Simulation summary

r2SCAN+rVV10//rev-vdW-DF2 run on Mo((CH3)3CN)2(N(CH3)2)2 adsorbed on Mo(321) precovered with 3.0 N(CH3)2 per nm², lateral cell area: 1.67 nm² (remark: the same calculation in rev-vdW-DF2 missed its lab check on clean surfaces; the program warned about an electronic state; an adsorbed state may be short-lived) finished: ΔE_ads (negative for stable adsorption) = -0.71 eV
rev-vdW-DF2 run on HBr adsorbed on (112)-oriented, Si-terminated tetragonal MoSi2 after prior adsorption of 6.5 Br atoms/nm², lateral cell area: 1.24 nm² (remark: this method missed its lab check on clean surfaces; the surface itself rearranges; the layer has a lower arrangement that the search missed) finished: ΔE_ads (negative for stable adsorption) = -0.23 eV, change in adsorption energy relative to the clean surface (positive = weaker binding) = 0.07 eV
r2SCAN+rVV10 run on CoCp2 adsorbed on amorphous HfO2 with 6.7 F per nm², molecularly adsorbed at 0.84 per nm² (remark: not checked against measurements; one small patch, and a learned potential made the glass; the surface is metastable, as it has a lower form) finished: binding energy to the surface (negative if bound) = -1.20 eV
RPBE//rev-vdW-DF2 run on Cl* on Si-terminated NbSi2(10-12) with F preadsorbed at a coverage of 11.7 nm⁻², lateral cell area: 1.53 nm² (remark: the same calculation in rev-vdW-DF2 missed its lab check on clean surfaces; the surface itself rearranges; the layer rearranges into a lower form than its reference; the layer has a lower arrangement that the search missed; may include a further rebuilding of the surface) finished: ΔE_ads (negative for stable adsorption) = -3.20 eV
optB88-vdW//rev-vdW-DF2 run on HCl_ad on the CoSi(100) facet terminated by both Co and Si and already bearing H adatoms at an areal density of 15.4 nm⁻², lateral cell area: 1.17 nm² (remark: the same calculation in rev-vdW-DF2 missed its lab check on clean surfaces) finished: ΔE_ads (negative for stable adsorption) = -0.33 eV
optB88-vdW//rev-vdW-DF2 run on atomic I adsorbed on Ni/Si-terminated NiSi(111) precovered with 1.9 Me-amd per nm², 1.54 nm² cell, Me-amd: N,N'-dimethylacetamidinate (remark: the same calculation in rev-vdW-DF2 missed its lab check on clean surfaces; the layer rearranges into a higher form than its reference, and a lower one may exist; the search may have missed a lower arrangement of the layer) finished: ΔE_ads (negative for stable adsorption) = -2.84 eV
rev-vdW-DF2 run on Al(acac)(CH3)2 adsorbed on Rh(100), acac: acetylacetonate (remark: this method missed its lab check) finished: ΔE_ads (negative for stable adsorption) = -2.38 eV, energy of formation from Al(s), CH4(g), H2O(g) and H2(g) = 2.29 eV
rev-vdW-DF2 run on atomic N adsorbed on the clean IrO2(110) surface, at an adsorbate coverage of 0.83 per square nanometre (remark: the same calculation in r2SCAN+rVV10 missed its lab check; the thin slab distorts; at best metastable, as a reacted form is lower in r2SCAN+rVV10; a bond of the surface opens) finished: binding energy to the surface (negative if bound) = -3.99 eV, adsorption energy with respect to 1/2 N2(g) = 1.17 eV
rev-vdW-DF2 run on N2H4* on Cl-precovered Ru(0001), 5.9 Cl nm⁻², lateral cell area: 1.02 nm² (remark: this method missed its lab check on clean surfaces) finished: ΔE_ads (negative for stable adsorption) = -1.83 eV, change in adsorption energy relative to the clean surface (positive = weaker binding) = -0.09 eV
RPBE//rev-vdW-DF2 run on AlCl3 adsorbed on Al-terminated RuAl(100) precovered with 1.9 tmm per nm², 1.07 nm² cell, tmm: trimethylenemethane (remark: the same calculation in rev-vdW-DF2 missed its lab check on clean surfaces) finished: ΔE_ads (negative for stable adsorption) = -1.31 eV, change in adsorption energy relative to the clean surface (positive = weaker binding) = 0.37 eV
RPBE-D3//r2SCAN+rVV10 run on HNMe2 adsorbed on amorphous Si3N4 with 4.3 F and 4.3 NH per nm², molecularly adsorbed at 0.86 per nm² (remark: not checked against measurements; one small patch, and a learned potential made the glass; the surface is metastable, as it has a lower form) finished: binding energy to the surface (negative if bound) = -1.00 eV
RPBE run on adsorbed B2H6 on bare Cu(100), molecularly adsorbed at 0.99 per nm² (remark: the same calculation in r2SCAN+rVV10 missed its lab check) finished: binding energy to the surface (negative if bound) = -0.02 eV
r2SCAN+rVV10 run on RuCp2 adsorbed on AlN(0001), with OH on three in four of the top Al atoms and H2O on the rest, molecularly adsorbed at 1.00 per nm² (remark: not checked against measurements; the slab has an unscreened polarization field; the surface is metastable, as it has a lower form; a bond of the surface opens) finished: binding energy to the surface (negative if bound) = -0.57 eV
optB88-vdW//rev-vdW-DF2 run on MeCp-precovered Ir(211) (1.6 ligands/nm²) with adsorbed H2O, lateral cell area: 1.82 nm² (remark: the same calculation in rev-vdW-DF2 missed its lab check on clean surfaces) finished: ΔE_ads (negative for stable adsorption) = -0.63 eV
r2SCAN+rVV10//rev-vdW-DF2 run on Cu(dmap)2 adsorbed on Al-terminated θ-CuAl2(001) precovered with 16.4 H per nm², 1.83 nm² cell, dmap: 1-dimethylamino-2-propoxide (remark: the same calculation in rev-vdW-DF2 missed its lab check on clean surfaces; the surface itself rearranges; a bond is so stretched that an adsorbate may be little more than its pieces; the layer rearranges into a higher form than its reference, and a lower one may exist; an adsorbed state may be short-lived; it may split as it lands; may include a further rebuilding of the surface) finished: ΔE_ads (negative for stable adsorption) = -4.36 eV, change in adsorption energy relative to the clean surface (positive = weaker binding) = 0.70 eV
r2SCAN+rVV10 run on SiMe3(NMe2) adsorbed on fluorinated MgO(111), with 13.1 bridging F per nm², coverage 1.09 per nm², intact (remark: not checked against measurements) finished: binding energy to the surface (negative if bound) = -0.44 eV